First-principles data

With r2SCAN ΔSCF on r2SCAN+rVV10 geometries, we obtain for a surface O atom (bonded to H and 2 La, and to Al of the adsorbate; donating an H bond to O; 0.2 Å above the adsorbate-free surface's top heavy atom) beside the adsorbed product of the step O-AlEt2* + H2O → O-AlEt(OH)* + C2H6 (earlier: AlEt3 monomer binds at O-H and loses Et as C2H6) on hydroxylated (0001) surface of hexagonal La2O3 with 10.0 OH groups per nm² (coverage 0.83 per nm²) (remark: its lab check passed, but had no case like this; one of several forms of this termination; the surface is metastable, as it has a lower form; the substrate's O line converged slowly; the product may have lower forms; a little less sure, as it converged slowly) an O 1s chemical shift referenced to the substrate's own O 1s line of 3.24 eV and an O 1s final-state shift vs. the substrate line of 1.58 eV.
With PBEsol ΔSCF on HSE06 geometries, we obtain for an O atom (bonded to 1 H at 0.96 Å, 1 Si at 1.67 Å and 1 Zr at 2.28 Å; bonded to the added H; 1.6 Å into the amorphous SiO2 from the interface) at interstitial H (charge +1; 2.0 Å into the amorphous SiO2 from the interface) in a stack of amorphous ZrO2 on amorphous SiO2 (remark: atoms' shifts narrowly missed their lab check; one small model of the interface; includes this model's interface dipole; not converged with the cell's size) an oxygen 1s binding energy minus its average over the interior of the amorphous ZrO2 lacking the defect of 3.42 eV and an initial-state part of ΔEB(O 1s) w.r.t. the mean EB of interior sites in amorphous ZrO2 with the defect absent of 1.67 eV.
With r2SCAN ΔSCF on HSE06 geometries, we obtain for an O atom (bonded to 2 Si at 1.62 to 1.66 Å with an angle of 136°; 5.9 Å from the defect's centre; 0.2 Å into the amorphous SiO2 from the interface) at interstitial H (charge -1; 0.3 Å into the Si from the interface) in a stack of SiO2 on (110)-oriented Si (remark: atoms' shifts narrowly missed their lab check; one small model of the interface) an O 1s BE shift vs. the same atom without the defect of -0.22 eV.
With r2SCAN ΔSCF on HSE06 geometries, we obtain for an O atom (bonded to 1 H at 1.00 Å, 1 C at 1.49 Å and 1 Si at 1.90 Å; bonded to the added H; 0.6 Å into the amorphous SiO2 from the interface) at an O vacancy with added H (charge +1; 0.7 Å into the amorphous SiO2 from the interface) in a stack of SiO2 film on (11-20)-oriented 4H-SiC (remark: atoms' shifts narrowly missed their lab check; one small model of the interface; the passivant doesn't stay bonded at the defect) an oxygen 1s binding energy minus its average over the interior of the amorphous SiO2 lacking the defect of 2.15 eV.
Calculations on an O atom (bonded to 2 Al at 1.85 to 1.98 Å and 2 Zn at 2.03 to 2.05 Å; 2.2 Å from the defect's centre; 0.3 Å into the amorphous Al2O3 from the interface) at an O vacancy (charge +2; 0.1 Å into the amorphous Al2O3 from the interface) in a stack of amorphous Al2O3 film on amorphous InGaZn4O7 with HSE06 ΔSCF (remark: atoms' shifts narrowly missed their lab check; one small model of the interface; includes a wider rearrangement of the stack) yield an oxygen 1s binding energy minus its average over the interior of the amorphous Al2O3 lacking the defect of 0.40 eV.
With PBEsol ΔSCF on r2SCAN geometries, we obtain for the zirconium–tungsten complex (Zr_Hf–W_Hf) in monoclinic hafnium(IV) oxide (charge +2, atom: O with 1 W at 1.87 Å, 1 Hf at 2.20 Å and 1 Zr at 2.28 Å, 1.9 Å from the defect) (remark: such values missed their lab check) an O 1s core-level shift relative to the same site in the perfect crystal of 1.26 eV and an O 1s core-level shift with respect to the site-averaged pristine bulk value of 1.03 eV.
Calculations on chromium on the zirconium site in monoclinic zirconium(IV) oxide (charge +2, atom: O with 1 Cr at 1.74 Å and 3 Zr at 2.39 to 2.86 Å, 1.7 Å from the defect) with PBEsol ΔSCF on r2SCAN geometries (remark: such values missed their lab check; metastable, as the same atoms form a lower defect; the ground state's spin is unsure; less sure, as charge may have moved towards the hole) yield an O 1s core-level shift relative to the same site in the perfect crystal of 0.66 eV and an O 1s core-level shift with respect to the site-averaged pristine bulk value of 0.89 eV.
Calculations on an O atom (bonded to 4 Hf at 2.02 to 2.19 Å; 1.9 Å from the defect's centre; 1.6 Å into the amorphous HfO2 from the interface) at an O vacancy (charge +2; 0.5 Å into the amorphous HfO2 from the interface) in a stack of amorphous HfO2 film on amorphous Al2O3 with HSE06 ΔSCF (remark: atoms' shifts narrowly missed their lab check; one small model of the interface; includes a wider rearrangement of the stack; atoms move off their sites) yield an O 1s BE shift vs. the same atom without the defect of 0.78 eV.